Q: What does r2SCAN+rVV10 give for a free-standing (111) film of 5 cation layers cut from rhombohedral (R3) HfO2 (indexed on a 5.1 × 5.1 × 5.1 Å cell, with 1 × (OH⁻ added on the positive face and H⁺ added on the negative face) per 44 Å² cell, faces named by its polarization as cut) (remark: not checked against measurements; the film left that phase as it relaxed, and what it became depends on the search)?
A: The surface excess stress per side of the slab, parallel to the 7.13 Å cell axis (negative if compressive) is 4.18 N/m, the half the slab's total excess 2D stress perpendicular to the 7.13 Å lattice vector (tensile positive) is -2.52 N/m and the absolute in-plane excess shear stress per surface parallel to the 7.13 Å cell edge is 0.04 N/m.